Computed values

| crystal | system | method | remark | on-site force constant of W (softest direction) [eV/Å²] | on-site force constant of W (intermediate direction) [eV/Å²] | on-site force constant of W (stiffest direction) [eV/Å²] |
|---|---|---|---|---|---|---|
| rutile GeO₂ | substitutional W on the Ge site, in the q = +2 charge state | DFT-PBEsol | rough, as a distortion around the defect is nearly unstable | 27.9 | 37.3 | 50.0 |